Computed values

When CdClI2Rb (space group P2_1/m, monoclinic) is calculated with r2SCAN+rVV10, the enthalpy of formation is -1.3 eV/atom.
We ran r2SCAN with HSE06 band edges on the Al_{Si} defect in La2O5Si (space group C2/c, monoclinic) and found that its ZPL (e⁻ capture at q = 0) is 4.99 eV, its structural relaxation energy after a defect of charge 0 captures an electron is 1.27 eV, its mean phonon energy ħω for electron capture at q = 0 is 53 meV, its lower bound to the Huang-Rhys S factor for electron capture at a centre in charge state 0 is 23.9, its classical electron capture barrier for charge state 0 is 2.72 eV and its peak emission energy Eem for electron capture at charge 0 (if radiative) is 3.72 eV.
We ran DFT (r2SCAN) on the (001) surface of Co5Ir (space group C2/m) (ending in Co over Co and Co) and found that its work function φ is 4.3 eV.
When the C_{O} defect in monoclinic Ga2O3 (on the 4i (0.5, 0, 0.76) site) is calculated with r2SCAN with HSE06 band edges (remark: further charges may be stable), the photoluminescence linewidth at room temperature for recombination of a conduction-band electron with the defect in charge state +1 is 0.81 eV.